Calculated properties

DFT (r2SCAN+U) predicts that TiVO4 (I41md) (start: r²SCAN+U) has an energy gap Eg of the r²SCAN+U calculation used as input to G₀W₀ of 0.73 eV.